First-principles data

HfSnPt2S8, sheet / PBE (remark: doubtful: it includes the strain energy of another functional's geometry) / E_mix (reference: HfPtS4 and SnPtS4 sheets of the same type) 19.68 meV/atom